Simulation summary

Task: estimate the PET-OMat-S (machine-learned potential) result for Pt3Pd3GeSi2 (P-62m) (+2.4% biaxial strain in the (0001) plane).
Answer: energy relative to the unstrained cell 8.951 meV/atom and mean in-plane stress, positive in tension 3.408 GPa

Task: estimate the PET-OMAD-S (machine-learned potential) result for rhombohedral ordered Zn0.5Hg0.5S0.5Te0.5 (R3m) (remark: without LO-TO splitting).
Answer: highest zone-center phonon frequency 288 cm-1

Q: What does SCAN give for tetragonal NiGa2Te4 (P-42m)?
A: The density of states within about 0.4 eV of the Fermi level is 0.676 states/eV per atom.

Task: estimate the r2SCAN meta-GGA result for LiMnRhO4 (Imma) (-2% uniaxial strain along [100]).
Answer: net magnetic moment 0.4 μB/atom